Within DFT (r2SCAN), Sc₃CoC₄H [No. 71] is found to have a crystallographic density D_x of 4.52 g/cm³, an energy relative to competing phases of 4 meV/atom, a cohesive energy (E_coh) of 6.03 eV per atom and a density of states at the Fermi energy of 0.18 per eV per atom.

PdTcBr₆ [No. 146] was studied in r2SCAN+rVV10, where its average volume per atom equals 27 Å^3/atom.

Within DFT (r2SCAN), KFe₂P₂ [No. 139] (no spin) is found to have a formation enthalpy of -0.4 eV per atom.

Fe₂O(CO₃)₂ [No. 2] was studied in DFT-PBE, where its computed minimum vertical gap between the valence and conduction bands equals 1.59 eV.

Within DFT (r2SCAN), Ca2LuRuO6 [P42/n] is found to have an average volume per atom of 13 Å^3/atom.

BeSiN₂ [No. 26] was studied in DFT (r2SCAN), where its crystallographic density D_x equals 3.26 g/cm³, its energy relative to competing phases equals -139 meV/atom and its cohesive energy (E_coh) equals 5.91 eV per atom. When BeSiN2 (wurtzite, P63mc) is measured, the density is 3.24 g/cm³ (X-ray density).

Within r2SCAN+rVV10, GdRh3Te6 [R-3] is found to have an average volume per atom of 27 Å^3/atom.

CsKCr₃S₄ [No. 1] was studied in r2SCAN+rVV10, where its crystallographic density D_x equals 3.37 g/cm³, its energy relative to competing phases equals 51 meV/atom and its cohesive energy (E_coh) equals 3.88 eV per atom.